First-principles data

We ran HSE12s on MgRh5 in R32 (+2.4% biaxial strain in the (0001) plane, other dimensions held) and found that its calculated band gap is 0.0 eV.